r²SCAN+rVV10 run on GaS (space group R-3m, #166) finished: total magnetic moment per atom = 0.00 μB per atom
r²SCAN+U run on MgMo2O4(111) slab (space group Fd-3m, #227) finished: surface energy per unit area = 1.84 J/m2
r2SCAN run on Ca5In2Sb6 (space group Pbam) finished: calculated Kane parameter E_p for the transition across the lowest direct bandgap = 0.03 eV
r2SCAN run on Nb6RhPd(113) slab (space group P4/mmm, #123) finished: work function = 4.18 eV
r2SCAN run on Mg2SiO4 (space group P-3m1, #164) finished: volumetric mass density = 3.20 g/cm³, E_hull (compound itself excluded from the hull) = 66 meV/atom, atomisation energy per atom = 5.79 eV atom⁻¹; vs experiment: Mg2SiO4 (forsterite, Pnma): density = 3.21 g/cm³ (given as specific gravity)
r2SCAN run on LaMn2Ge2 (space group I4/mmm) finished: atomic volume = 19.7 A^3/atom
G0W0@r²SCAN run on Ca3YTi4O12 (space group Im-3m, #229) finished: G0W0/r2SCAN relative band narrowing at E_F = 9 %, occupied band width W_occ (G0W0 starting from r²SCAN) = 0.34 eV, quasiparticle renormalization factor Z at E_F from G₀W₀ on top of r²SCAN = 0.581
AMSET (on HSE06's bands) run on ZnIn2SiN4 (space group I-42m, #121) finished: μ_e in the photodiode = 619.5 cm²/Vs, hole mobility in the photodiode = 44.5 cm²/Vs